MoFe4Ru [F-43m] | r²SCAN | reflectivity for light of wavelength 450 nm: 60 % | reflectivity for light of wavelength 550 nm: 61 % | reflectivity for light of wavelength 633 nm: 65 % | reflectivity for light of wavelength 650 nm: 65 %